F12PbPt2Sr in R-3m was studied in r²SCAN-L (remark: doubtful: it includes the strain energy of another functional's geometry), where its formation energy referenced to the R-3m phases of PbPtF6 and SrPtF6 equals -0.153 meV atom⁻¹.